Simulation summary

| Crystal | Functional | r(Ta–Cl) for the bond formed in the first product [Å] | BO_Mayer(Ta–Cl) of the new bond in product 1 | q_Ta (Hirshfeld, product 1) [e] | Al–C internuclear separation for the new bond in the second-listed product [Å] | Mayer bond order of the second product's new aluminum–carbon bond | Hirshfeld charge on Al in the second product [e] |
|---|---|---|---|---|---|---|---|
| gas-phase ligand exchange TaH3Cp2 + AlCl3 → TaH3CpCl + AlCpCl2 | ωB97X-D3(BJ) | 2.30 | 1.10 | 0.38 | 2.19 | 2.18 | 0.46 |